Calculated properties

When Mg2V4O9 [C2/c] is calculated with r2SCAN, the magnetization M is 0.40 μB per atom.
When La₃NdNi₄ [P3m1, no. 156] is calculated with r2SCAN (remark: 4f moments left out), the magnetization M is 0.01 μB per atom.
We ran HSE06 on strontium peroxide [C2/c, no. 15] and found that its magnetization M is 0.00 μB per atom.
When TaCoGe [F-43m, no. 216] is calculated with r2SCAN, the magnetization M is 0.00 μB per atom.
We ran r2SCANh on Mg₈Be₈PbSn₁₅P₃₂ [I-4, no. 82] and found that its magnetization M is 0.00 μB per atom.
We ran r2SCAN on Sr₇Pt₇ScGaF₄₈ [P1, no. 1] and found that its magnetization M is 0.00 μB per atom.
We ran r2SCAN on MgInO(BO3) [Pnma] and found that its magnetization M is 0.00 μB per atom.
When Ti₂Ge₃As [Amm2, no. 38] is calculated with r2SCAN, the magnetization M is 0.00 μB per atom.